First-principles data

compound	symmetry	system	method	remark	result	observed
W₃CoB₃	#63	structure optimized with r2SCAN, axes chosen so that c > b > a	r2SCAN + spin-orbit coupling	-	areal ballistic conductance for transport normal to the (111) plane 0.332 ×10¹⁵ S/m²	-
benzene adsorbed on amorphous SiO2 with 4.1 F per nm²	-	intact molecule, surface coverage 0.69 nm^-2	r2SCAN+rVV10	one small patch, and a learned potential made the glass; the surface is metastable, as it has a lower form	shortest nonbonded H···O distance between adsorbate H and surface O 2.68 Å	-
reaction Ni(tmeda)Cl* + AlH(CH3)2Cl* → Ni(tmeda)(CH3)Cl* + AlH(CH3)Cl* on Al/Ni-terminated NiAl(110)	-	tmeda: tetramethylethylenediamine	harmonic transition-state theory on r2SCAN+rVV10//rev-vdW-DF2	the same calculation in rev-vdW-DF2 missed its lab check on barriers; a bond is so stretched that an adsorbate may be little more than its pieces; only an estimate, as no saddle converged; further bonds break past the saddle	log10 of the backward rate constant in site⁻¹ s⁻¹ at 300 °C and unit coverages 2.0	-
pseudomorphic Re overlayer on Ta(100)	-	-	DFT-PBEsol	the same calculation in r2SCAN+rVV10 missed its lab check on wetting	per-atom energy of deposited monolayer 1 relative to the unstrained bulk metal (negative if the film wets the substrate) 0.25 eV; differential formation energy per atom of monolayer 2 (reference: unstrained bulk metal) 0.38 eV; differential formation energy per atom of monolayer 3 (reference: unstrained bulk metal) 0.16 eV; change in surface energy on adding the first monolayer, relative to the bulk metal 0.37 J/m2; mean adatom binding energy in the first ML, gas-phase atom reference (positive = bound) 8.54 eV; energy per film atom to move the first monolayer from on top of the substrate to just below its top layer -0.69 eV	-
cyclo[C(CO)CHCHCHCH]* on Rh(211)	-	-	detailed balance with unit sticking on RPBE//rev-vdW-DF2	the same calculation in rev-vdW-DF2 missed its lab check on binding energies	log10 of the rate constant for desorption in s⁻¹ at 200 °C -1.8; log10 of the rate constant for desorption in s⁻¹ at 300 °C 1.9; log10 of the rate constant for desorption in s⁻¹ at 400 °C 4.4	-
hydrogenated amorphous silicon, with 10% H (modelled as H12Si108)	-	reaction Si-Si + NH3 → Si-NH2 + H-Si of one molecule with one Si-Si bond, at one 2.36 Å bond picked as typical, with the attacked Si bonded to 4 Si, and the leaving Si to 4 Si at angles of 88°, 102° and 111° to the bond	PBE0-D3(BJ) on r2SCAN+rVV10 geometries	the same calculation in r2SCAN+rVV10 missed its lab check on reaction energies; a learned potential made the glass; other bonds change too; some cells of the glass have a lower form; the search may have missed a lower form	reaction energy relative to the gas-phase molecule and the pristine glass (negative = exothermic) 2.16 eV	-
C	#227	substitutional La (La_C), defect charge of +1	HSE06 (partly with r2SCAN force constants) + T-matrix	not checked against measurements; from a small supercell, whose images affect the defect strongly	resonance frequency for phonon scattering 5.4 THz	-
second transition state in the aqueous cleavage of the Ga-As bond of Ga(OH)2(H2O)-AsH2 (a cluster model of GaAs) by acid hydrolysis with H3O⁺	-	no further explicit waters, etchant at 1 mol/L, hydrolysis; at this point: Ga-As breaks	B3LYP-D4/C-PCM	-	length of the Ga–As bond to the leaving group 3.604 Å; abs(ν_imag) 57 1/cm	-
reaction CH* → C* + H* on Si-terminated ZrSi2(021) (axes c < a < b)	-	-	RPBE//rev-vdW-DF2	not checked against measurements	reaction energy with each species adsorbed separately 0.19 eV	-
Al₃Zr	#139	H interstitial (Hᵢ), D0_23 structure	r2SCAN + defect scattering theory	not checked against measurements	direction-averaged residual resistivity per atomic percent in the dilute limit 2.58 μΩ cm per at.%; dρ_0,a/dc (c → 0) 1.60 μΩ cm per at.%; residual resistivity increase per at.% of defects along [001], dilute limit 4.55 μΩ cm per at.%	-
monoclinic (P21/c) HfO2 with N on 3.12% of the anion sites and compensating vacancies on 1.56% of the O sites	-	clamped to the polar phase's (111) plane at -2% biaxial strain, in its own lowest orientation, Hf32O61N2 cell	HSE06 on r2SCAN+rVV10 geometries	not checked against measurements; the monoclinic phase is strongly distorted	theoretical bandgap (counting any defect levels) 4.83 eV	-
H-passivated Si(001)-(2×1)	-	reaction Ge2H6(g) + H* → GeH3* + GeH4(g) (exchange with a surface group; the molecule's Ge atom gives one of its own H atoms to the leaving group, and takes the surface's) at a surface Si atom, cell cross-section 2.36 nm² parallel to the surface	rev-vdW-DF2//r2SCAN+rVV10	not checked against measurements	reactant adsorption energy (negative if bound) -0.34 eV; ΔE_rxn from the separated reactants to the separated products -0.17 eV; energy change from separated reactants to products still adsorbed on the surface -0.31 eV; desorption energy E_des (gaseous product) 0.15 eV	-
Σ85 (760)[001] symmetric tilt grain boundary in fcc Ir	-	-	RPBE	the same calculation in r2SCAN missed its lab check; a lower structure may exist; may depend on the cell's size	grain boundary energy per unit area 1.322 J/m2	-
an adlayer of Cp on Mo/N-terminated β-Mo2N(001)	-	1.62 nm² cell	rev-vdW-DF2	-	φ (coverage 0.6 nm⁻²) 3.90 eV; mean Bader partial charge summed over each adsorbate, at 0.6 adsorbates per square nanometer -0.76 e; φ (coverage 1.2 nm⁻²) 3.72 eV; mean Bader partial charge summed over each adsorbate, at 1.2 adsorbates per square nanometer -0.79 e; φ (coverage 1.9 nm⁻²) 3.54 eV; mean Bader partial charge summed over each adsorbate, at 1.9 adsorbates per square nanometer -0.81 e	-
gas-phase reaction Si(CH3)3(N(CH3)2) + Si(O)(OSiH3)3 → Si(CH2)(CH3)2(N(CH3)2) + Si(OH)(OSiH3)3	-	second reactant: a molecular model of a non-bridging oxygen, which is an Si-O radical; surface modeled: silica	ωB97X-D3(BJ)	-	C–H interatomic distance for the bond that reacts in the first reactant 1.10 Å; C-H Mayer BO (reacting bond, reactant 1) 0.92; Hirshfeld charge of the reaction-site C atom in the first reactant -0.24 e	-
Si₅₂N₅₆H₁₆ supercell representing Si-rich amorphous SiN:H with 13 at% H	-	reaction Si-Si + HF → Si-F + H-Si of one molecule with one Si-Si bond, at one 2.41 Å bond picked as typical, with the attacked Si bonded to 1 H, 2 N and 1 Si, and the leaving Si to 3 N and 1 Si at angles of 107°, 110° and 111° to the bond, with the molecule beside it, before it reacts	r2SCAN+rVV10	the glass is a bond-switching model	Bader atomic charge Q of the attacked silicon centre 2.18 e; QTAIM charge of the leaving Si atom 2.37 e; q_Bader(F of the molecule) -0.81 e; net atomic charge of the transferred H from Bader analysis 0.68 e	-
HfZrO₄	#7	Y at the Hf position adjacent to a H interstitial (Y_Hf–Hᵢ), polar orthorhombic phase, Hf and Zr in alternate (001) planes, charge -2, C1 symmetry, local vibrational mode: the 2nd highest of 3	PBEsol at r2SCAN's lattice	-	harmonic frequency 1166 1/cm	-
amorphous In2O3	-	O atom (bonded to 3 In; 2.62 Å from the defect) at an O vacancy (charge +2; the missing O was bonded to 4 In; nearest metals In at 2.2 Å, In at 2.3 Å, In at 2.3 Å, In at 2.7 Å and In at 3.6 Å)	DFT-r2SCAN	such values missed their lab check; a learned potential made the glass; includes a lasting rearrangement of the glass	NQCC C_Q for ¹⁷O 2.03 MHz; asymmetry parameter η of the electric field gradient tensor 0.78	-
BaPtSb	P-6m2	-	DFT-r2SCAN	without dispersion, so weakly bound layers or chains may lie too far apart	unit-cell parameter a 4.571 Å; unit cell dimension c 4.948 Å	a = 4.535, c = 4.884 Å (ordered AlB2 type)
HfO₂ + 6.25 at.% Si (cation basis), orthorhombic Pbca, antipolar	-	0% biaxial strain relative to the polar phase's (001) plane, lowest-energy orientation for this phase, one Hf₃₀Si₂O₆₄ SQS cell	r2SCAN+rVV10	not checked against measurements	energy above the polar Pca2_1 film 26.5 meV per formula unit	-
rutile TiO2 with 1 Y for Ti and 1 F for O in 8 formula units	-	lowest arrangement found, stress-free, space group Cm, the ideal rutile cell's axes a ≤ b	DFT-PBEsol	not checked against measurements	unit cell parameter a 4.708 Å; cell length b 4.708 Å; cell length c 3.016 Å; V/f.u. 33.36 Å3; maximum deviation of the cell angles from 90° 3.5 deg	-
Ti–O bond cleavage in Ti(OH)₂F-OTi(OH)₃ (a cluster model of TiO₂) by OH⁻ in aqueous solution	-	microsolvated by 3 additional H2O, c(etchant) = 1 mol/L, bond hydrolysis	r2SCAN-D4/SMD//B3LYP-D4	this method missed its lab check; includes the metal's uptake of water; the metal may hold too few waters; forms with a further bridge, which can be much lower, were left out	free energy of the pre-reaction complex with respect to the isolated reactants at 25 °C -58.9 kJ/mol; relative Gibbs free energy of the Ti–O cleavage TS at 25 °C (separated reactants = 0) -15.8 kJ/mol; relative free energy of the product complex (PC) at 25 °C, with the sum of the isolated reactants set to zero -28.3 kJ/mol	-
isolated Cu atom on substrate-free 1H-WS₂ single layer with two side-by-side through-thickness S divacancies	-	-	rev-vdW-DF2 on r2SCAN+rVV10 geometries	not checked against measurements	out-of-plane migration barrier through the layer from the landing site 2.13 eV	-
wurtzite CdS	P63mc	interstitial Al	DD-RSH-CAM	the guest may have taken a host atom's site	nearest-neighbour Al–S distance, charge state +3 2.22 Å; nearest-neighbour Al–S distance, charge state +2 2.26 Å; nearest-neighbour Al–S distance, charge state +1 2.30 Å	-
amorphous InGaZnO₄ with a low mass density of 5.53 g cm⁻³	-	Zn atom (bonded to 4 O; 2.66 Å from the defect) at an O vacancy holding two H (charge +2; as one H on metal and a hydroxyl; the missing O was bonded to 4 In; nearest metals In at 2.3 Å, In at 2.3 Å, In at 2.3 Å, In at 2.6 Å and Ga at 3.6 Å)	LAK on r2SCAN geometries	such values missed their lab check; a learned potential made the glass; the sign means little, as η is near 1	zinc-67 quadrupolar coupling C_Q -10.4 MHz	-
gaseous RhCl2	-	name: rhodium dichloride	ωB97X-D3(BJ)	-	rhodium–chlorine distance (centre to ligand) 2.204 Å; Cl–Rh–Cl angle 180 deg	-
monoclinic ZrO₂	#14	Zr interstitial (Zrᵢ), charge +2, atom: Zr with 7 O at 2.06 to 2.28 Å, 4.3 Å from the defect	r2SCAN ΔSCF	such values missed their lab check, which had only other elements	initial-state contribution to the Zr 3d core-level shift relative to the perfect crystal 0.46 eV	-
amorphous Ga-Zn oxide (Ga:Zn = 2:1)	-	Ga atom (neighbours O at 1.84, 1.86, 1.94 and 2.13 Å; nearest metal Zn at 2.52 Å; 2.67 Å from the defect) at an O vacancy holding one H (charge 0; as H on metal; the missing O was bonded to 3 Ga; nearest metals Ga at 1.5 Å, Ga at 2.0 Å, Ga at 2.7 Å, Zn at 2.8 Å and Zn at 3.4 Å)	LAK on r2SCAN geometries	not checked against measurements; a learned potential made the glass; the isotropic part lacks core polarization; this form is never the stable one in HSE06	isotropic average Tr(A)/3 of the ⁶⁹Ga hyperfine tensor 1054 MHz; principal hyperfine parameter Aii(⁶⁹Ga), smallest by absolute value 1004 MHz; principal value of A(⁶⁹Ga) with the second-largest magnitude 1006 MHz; principal value of A(⁶⁹Ga) with the largest magnitude 1151 MHz	-
reaction Sc(CH3CH(CH2)CH3)Cp2* + H* → ScCp2* + CH3CH(CH3)CH3* on Al/Sc-terminated Al3Sc(111)	-	-	harmonic transition-state theory on optB88-vdW//rev-vdW-DF2	the same calculation in rev-vdW-DF2 missed its lab check on barriers	log10 of the backward rate constant in site⁻¹ s⁻¹ at 300 °C and unit coverages -2.0	-
gaseous PtF2⁺	-	quartet, cation of: platinum difluoride	ωB97X-D3(BJ)	-	platinum–fluorine distance (centre to ligand) 1.789 Å; F–Pt–F angle 180 deg	-
diamond-cubic Ge	#227	substitutional Na (Na_Ge)	DD-RSH-CAM	this charge state isn't settled	nearest-neighbour Na–Ge distance, charge state -1 2.70 Å; magnitude of the Na displacement from its lattice site for defect charge -1 1.34 Å; nearest-neighbour Na–Ge distance, charge state -2 2.72 Å; magnitude of the Na displacement from its lattice site for defect charge -2 1.27 Å; nearest-neighbour Na–Ge distance, charge state -3 2.71 Å; magnitude of the Na displacement from its lattice site for defect charge -3 1.29 Å	-
In-Ga-Zn oxide (amorphous, 1:3:6 metal atomic ratio)	-	Zn atom (neighbours O at 1.88, 1.93, 2.01 and 2.03 Å; nearest metal Zn at 3.03 Å; 2.42 Å from the defect) at interstitial H (charge +1; as a hydroxyl; nearest metals Ga at 2.4 Å, Zn at 2.4 Å, Zn at 2.6 Å, Ga at 3.2 Å and Zn at 3.4 Å)	HSE06 on r2SCAN geometries	such values missed their lab check; a learned potential made the glass	zinc-67 quadrupolar coupling C_Q -24.1 MHz; asymmetry parameter η of the electric field gradient tensor 0.65	-